DFT results

Compound	Method	Remark	Result
isolated In adatom on Au(111) at an A step (square microfacet)	transition-state theory on PBEsol with r2SCAN+rVV10's prefactor	the same calculation in r2SCAN+rVV10 missed its lab check on barriers; the prefactor is assumed, and may be tenfold off	frequency per pathway of exchange descent at the step edge at 25 °C 3.5e+09 s⁻¹; frequency per pathway of exchange descent at the step edge at 100 °C 1.1e+10 s⁻¹; frequency per pathway of exchange descent at the step edge at 250 °C 4e+10 s⁻¹
isolated Fe adatom on Ru(0001) at an A step (square microfacet)	transition-state theory on PBEsol	the same calculation in r2SCAN+rVV10 missed its lab check on barriers; the prefactor is assumed, and may be tenfold off	frequency per pathway of exchange descent at the step edge at 25 °C 49 s⁻¹; frequency per pathway of exchange descent at the step edge at 100 °C 7200 s⁻¹; frequency per pathway of exchange descent at the step edge at 250 °C 2.1e+06 s⁻¹; frequency per pathway of exchange descent at the step edge at 400 °C 5e+07 s⁻¹
Ta monomer at a close-packed step on Nb(110)	transition-state theory on r2SCAN+rVV10 with PBEsol's prefactor	this method missed its lab check on barriers; the slab's magnetism may be an artefact; the prefactor is assumed, and may be tenfold off	frequency per pathway of exchange descent at the step edge at 25 °C 6.7e+08 s⁻¹; frequency per pathway of exchange descent at the step edge at 100 °C 3e+09 s⁻¹; frequency per pathway of exchange descent at the step edge at 250 °C 1.7e+10 s⁻¹; frequency per pathway of exchange descent at the step edge at 400 °C 4.3e+10 s⁻¹
a single Cr adatom at a B step (with a triangular microfacet) of Ag(111)	transition-state theory on RPBE with r2SCAN+rVV10's prefactor	the same calculation in r2SCAN+rVV10 missed its lab check on barriers; the prefactor is assumed, and may be tenfold off; only a scale, as the barrier is under 3 kT	frequency per pathway of exchange descent at the step edge at 250 °C 1.6e+11 s⁻¹; frequency per pathway of exchange descent at the step edge at 400 °C 2.6e+11 s⁻¹
isolated Bi adatom on Ni(111) at an A step (square microfacet)	transition-state theory on RPBE	the same calculation in r2SCAN+rVV10 missed its lab check on barriers; the prefactor is assumed, and may be tenfold off	frequency per pathway of exchange descent at the step edge at 25 °C 39000 s⁻¹; frequency per pathway of exchange descent at the step edge at 100 °C 1.2e+06 s⁻¹; frequency per pathway of exchange descent at the step edge at 250 °C 6.1e+07 s⁻¹; frequency per pathway of exchange descent at the step edge at 400 °C 5.4e+08 s⁻¹
a single Sn adatom at an A step (with a square microfacet) of Pd(111)	transition-state theory on RPBE with PBEsol's prefactor	the same calculation in r2SCAN+rVV10 missed its lab check on barriers; the slab's magnetism may be an artefact; the prefactor is assumed, and may be tenfold off	frequency per pathway of exchange descent at the step edge at 25 °C 8.8e+07 s⁻¹; frequency per pathway of exchange descent at the step edge at 100 °C 6.4e+08 s⁻¹; frequency per pathway of exchange descent at the step edge at 250 °C 6.2e+09 s⁻¹; frequency per pathway of exchange descent at the step edge at 400 °C 2.2e+10 s⁻¹
a single Al adatom at a B step (with a triangular microfacet), with Ni in every second site of its edge, of Al(111)	transition-state theory on r2SCAN+rVV10	this method missed its lab check on barriers; the adatom is metastable, as it's lower once it enters or rearranges the surface; a lower route may have been missed; probably depends on the cell's size; the clean slab's structure differs between functionals; the added element's arrangement is assumed	frequency per pathway of exchange descent at the step edge at 25 °C 2.4e+09 s⁻¹; frequency per pathway of exchange descent at the step edge at 100 °C 1e+10 s⁻¹; frequency per pathway of exchange descent at the step edge at 250 °C 5.5e+10 s⁻¹; frequency per pathway of exchange descent at the step edge at 400 °C 1.4e+11 s⁻¹
a single Zn adatom at a B step (with a triangular microfacet) of Hf(0001)	transition-state theory on PBEsol	the same calculation in r2SCAN+rVV10 missed its lab check on barriers; the prefactor is assumed, and may be tenfold off	frequency per pathway of exchange descent at the step edge at 25 °C 350 s⁻¹; frequency per pathway of exchange descent at the step edge at 100 °C 33000 s⁻¹; frequency per pathway of exchange descent at the step edge at 250 °C 5.9e+06 s⁻¹; frequency per pathway of exchange descent at the step edge at 400 °C 1e+08 s⁻¹